Computed values

alpha-Ga2O3 (space group R-3c), Au on Ga's site
functional: r2SCAN
remark: the spin is unsure
local magnetic moment on the Au atom in charge state 0, within its PAW sphere: 0.91 μ_B
local magnetic moment on the Au atom in charge state -1, within its PAW sphere: 0.53 μ_B

ordered Hf₀.₅Zr₀.₅O₂ (space group Cmmm, orthorhombic), substitutional gold on the zirconium site
functional: r2SCAN
remark: the spin is unsure
local magnetic moment on the Au atom in charge state -2, within its PAW sphere: 0.56 μ_B